First-principles data

## tetragonal ZrAl2PbO6 (I-42m)
DFT (PBEsol) results
electron band mass: 0.93 m0

## 2H-tungsten(IV) telluride, (0001) biaxial strain, ε = +1.5%
rev-vdW-DF2 results
directionally averaged hole effective mass (harmonic mean): 1.157 m0
strain energy: 5.152 meV atom⁻¹
⟨σ∥⟩ (tension positive): 2.169 GPa

## trigonal PtSe2 (platinum(IV) selenide) (P-3m1), in the unit cell of SnSe2
hybrid DFT (HSE06) results
calculated band gap: 0.9 eV
experiment: PtSe2 (1T, P-3m1): band gap = 0.62 eV (film, bilayer, scanning tunneling spectroscopy)

## monoclinic PtTiSe4 (P21/m)
DFT (LDA) results
ΔHf: -0.7 eV per atom

## Al3PSb2 (P3m1)
PET-OMat-S (machine-learned potential) results
ΔHf: -0.2 eV per atom

## hexagonal Pb2KPI2 (P-6m2), at 2 GPa
DFT (PBEsol) results
volume: 32 A^3/atom

## monoclinic SnNi3Nb3GeSi2 (Pm)
rev-vdW-DF2 results
ΔHf: -0.3 eV per atom

## ZnO (zinc monoxide), under uniaxial strain of -2% in the [11-20] direction
HSE06@PBE results
calculated band gap: 2.4 eV
experiment: unstrained ZnO (wurtzite, P63mc): band gap = 3.37 eV

## GeSSe, two-dimensional structure
hybrid DFT (HSE06) results
calculated minimum direct energy gap: 1.388 eV

## rhombohedral Co3Mn3S8 (R-3m)
DFT (LDA) results
average DOS within approximately ±0.4 eV of the Fermi level: 0.699 states/eV per atom
electron spin polarization in an energy window around EF: -0.01 %
largest atomic spin magnetic moment: 2.518 μB

## InGaSSe, sheet, +1.5% biaxial strain in its plane
DFT (PBE) results
remark: without LO-TO splitting
ω_max(Γ): 290 cm^-1

## orthorhombic Al6TaTi (Cmmm), (010) biaxial strain, ε = +1.5%
LAK results
average DOS within approximately ±0.2 eV of the Fermi level: 0.284 states/eV per atom

## tetragonal NbHf2Sr3O9 (P4/mmm)
SevenNet-0 (machine-learned potential) results
bulk modulus: 164 GPa

## PdNiSi (P3m1), +1.5% uniaxial strain along [1-100]
DFT (r2SCAN) results
remark: doubtful: it relaxed to a cell whose proportions differ from the given one's by over 8%
volume: 13 A^3/atom

## rhombohedral ordered Mg0.5Zn0.5O (R-3m)
DFT (PBE) results
lattice constant a: 3.037 angstrom
cell length c: 29.73 angstrom
density ρ: 5.105 g cm⁻³
average distance from each atom to its closest neighbor: 2.137 angstrom
minimum first-shell coordination distance d_min of Zn: 2.161 angstrom
longest center-to-vertex distance in the Zn coordination polyhedron: 2.170 angstrom

## monoclinic Na3HF2 (C2/m), under uniaxial strain of -1.6% in the [100] direction
HSE06@PBE results
calculated minimum direct energy gap: 5.410 eV

## Ba2CaWO6 (I4/m)
DFT (PBE) results
static εr: 29

## rhombohedral C5SiN8 (R-3m)
MACE-MPA-0+D3(BJ) (machine-learned potential) results
C44: 118.5 GPa
Poisson's ratio νH in the Hill approximation: 0.290
estimated Vickers hardness (empirical correlation): 22.58 GPa
longitudinal sound speed in the polycrystalline material: 11.87 km s⁻¹
speed of sound (shear waves, polycrystal): 6.454 km s⁻¹
ΘD (elastic): 1142 K

## SiGe (Cm), -1.6% biaxial strain in the (010) plane
DFT (PBEsol) results
calculated band gap: 0.3 eV
experiment: Si0.5Ge0.5 (alloy, amorphous): optical gap = 1.43 eV (film, hydrogenated a-Si,Ge:H, about 50 at.% Ge, magnetron sputtered, Tauc plot)

## orthorhombic MoHfV2S8 (Cmmm)
DFT (PBE) results
magnetic moment: 0.2 Bohr magnetons per atom

## ReMoTe4, two-dimensional structure
DFT (PBEsol) results
remark: doubtful: it includes the strain energy of another functional's geometry
ΔHf: 0.0 eV per atom

## trigonal InAgAu3 (P3m1), (0001) biaxial strain, ε = -1%
PET-OMat-S (machine-learned potential) results
strain energy: 1.411 meV atom⁻¹
⟨σ∥⟩ (tension positive): -1.048 GPa

## Co3NiSi8 (Cmmm), at 16 GPa
DFT (PBE) results
volume: 12 A^3/atom

## monoclinic Ga2ScBN4 (Pm)
DFT (PBE) results
electron band mass: 0.27 m0